First-principles data

monoclinic HfO2(-111) hydroxylated to 2.3 bridged and 2.3 terminal OH groups/nm², surface Hf atom (bonded to 5 O, and to O of the adsorbate; 1.6 Å below the adsorbate-free surface's top heavy atom) beside intact adsorbed CF3COOH, at a coverage of 0.76/nm²
functional: PBEsol ΔSCF on r2SCAN+rVV10 geometries
remark: its lab check passed, but had no case like this; at best metastable, as a reacted form is lower; a bond of the surface opens; less sure for a transition metal in a compound
Hf 4f7/2 core-level shift with respect to the substrate line: -0.06 eV

gas-phase dissociative electron attachment e⁻ + SiMe3(OiPr) → SiMe2(OiPr) + CH3⁻
functional: B2GP-PLYP-D3(BJ)//ωB97X-D3(BJ)
remark: not checked against measurements
thermochemical threshold at 0 K: 3.93 eV

Cl on O's site in amorphous In-Ga oxide (In:Ga = 1:2), at an O site originally bonded to Ga at 1.94 Å, Ga at 1.97 Å, In at 2.19 Å, Fermi level at the conduction band minimum, against ½Cl2 and ½O2
functional: HISS
remark: a learned potential made the glass; not checked against measurements; one site in one model; includes a lasting rearrangement of the glass
charged-state formation energy (q = -1): 2.42 eV

the reaction Sc(CH3)Cp2* → ScCp2* + CH3* on Al/Sc-terminated Al3Sc(111)
functional: harmonic transition-state theory on RPBE//rev-vdW-DF2
remark: the barrier may be far too high, as the path may not begin at the reactant's lowest pose; the saddle is mainly another motion than the bond's breaking
log₁₀ of the forward rate constant k_f (s⁻¹) at 200 °C: 7.4
log₁₀ of the forward rate constant k_f (s⁻¹) at 300 °C: 8.4
log₁₀ of the forward rate constant k_f (s⁻¹) at 400 °C: 9.1
300 °C reverse rate constant per site at unit coverages, log10(k/s⁻¹): 4.8